Simulation summary

Compound, Symmetry, Theory, Result
C10H10Br2CdN2, "Pnnm, no. 58", r2SCAN+rVV10, "m*h,∥c 0.42 m_e; hole eff. mass (a direction) 22 m_e"
FeZnCuLaO6, "Pc, no. 7", r2SCAN+U, mh at 25° to the (100) plane normal 3.1 m_e; b-axis hole effective mass 5.0 m_e; effective hole mass 5° away from the [10−1] direction 42 m_e
ReAg2TlBr8, "P2/m, no. 10", r2SCAN+rVV10, b-axis hole effective mass 0.19 m_e; mh* along [10−1] 0.29 m_e
PuAgCsSe3, "Cmcm, no. 63", r2SCAN+rVV10, "m*h,∥c 0.73 m_e; hole eff. mass (a direction) 4.1 m_e"
lead sesquioxide, "P2_1/c, no. 14", r2SCAN, effective mass of holes at 27° to the ab-plane normal 1.5 m_e; hole eff. mass (27° from a) 2.8 m_e; b-axis hole effective mass 2.9 m_e
InSbSe3, Cmc21, r2SCAN+rVV10, "hole eff. mass (a direction) 0.32 m_e; m*h,∥c 0.39 m_e; b-axis hole effective mass 1.4 m_e"
Rb2HgCl4, P21/m, r2SCAN+rVV10, b-axis hole effective mass 0.56 m_e; hole effective mass at 7° from the c axis 37 m_e
rhodium tetrafluoride, "Fdd2, no. 43", r2SCAN, "hole eff. mass (a direction) 5.9 m_e; b-axis hole effective mass 7.9 m_e; m*h,∥c 18 m_e"
gold triiodide, "P-1, no. 2", r2SCAN+rVV10, effective hole mass 23° away from the [1−11] direction 0.18 m_e; effective hole mass 19° away from the [1−1−1] direction 0.92 m_e
K2LiLaBr6, P21/c, r2SCAN+rVV10, effective mass of holes at 14° to the ab-plane normal 3.8 m_e; b-axis hole effective mass 11 m_e; hole eff. mass (14° from a) 14 m_e
Eu(SH)I, P63mc, r2SCAN+rVV10, "effective mass of holes in the a–b plane 33 m_e; m*h,∥c 49 m_e"
triclinic N2H8Mo4O13, -, r2SCAN+rVV10, hole effective mass at 10° from the c axis 15 m_e; effective hole mass 5° away from the [1−10] direction 26 m_e; effective hole mass 25° away from the [111] direction 49 m_e
MnPb2CsCl8, "P-1, no. 2", r2SCAN+U+rVV10, effective hole mass 10° away from the [01−1] direction 10 m_e
NbAlLi4O6, "C2, no. 5", r2SCAN, effective mass of holes at 9° to the ab-plane normal 1.3 m_e; hole eff. mass (9° from a) 3.1 m_e; b-axis hole effective mass 5.5 m_e
CdDyCsTe3, "Cmcm, no. 63", r2SCAN+rVV10, "hole eff. mass (a direction) 0.21 m_e; m*h,∥c 1.1 m_e; b-axis hole effective mass 2.2 m_e"
C12H8N2O4Zn, Fdd2, r2SCAN+rVV10, "hole eff. mass (a direction) 9.4 m_e; m*h,∥c 14 m_e; b-axis hole effective mass 19 m_e"
C14H12N2O4, "P-1, no. 2", r2SCAN+rVV10, mh at 2° to the (100) plane normal 15 m_e; hole effective mass at 3° from the b axis 31 m_e
ULiRbBr6, "P-31c, no. 163", r2SCAN+U, effective mass of holes in the a–b plane 12 m_e
SnMnSbO6, "C2/c, no. 15", r2SCAN+U, mh* along [101] 1.4 m_e; b-axis hole effective mass 1.5 m_e; hole eff. mass (28° from a) 9.1 m_e
C14H7Cl2FN2O3, P-1, r2SCAN+rVV10, hole effective mass at 13° from the b axis 4.4 m_e; effective mass of holes at 14° to the ab-plane normal 8.6 m_e
ZnPo, P63mc, r2SCAN+rVV10, "effective mass of holes in the a–b plane 0.59 m_e; m*h,∥c 0.90 m_e"
CsPbAsO4, P21/m, r2SCAN, hole eff. mass (a direction) 2.3 m_e; b-axis hole effective mass 2.7 m_e; hole effective mass mh* normal to the (001) plane 20 m_e
C10H4N2S4, "P2_1/c, no. 14", r2SCAN+rVV10, hole eff. mass (a direction) 8.6 m_e
Hf3Ac2K2O10, "I4/mmm, no. 139", r2SCAN, "effective mass of holes in the a–b plane 8.6 m_e; m*h,∥c 3.9 m_e"